Computed values

Ba2SrPbTe4 in P2/m, no. 10 / PBEsol (remark: without LO-TO splitting) / highest zone-center phonon frequency 129 cm⁻¹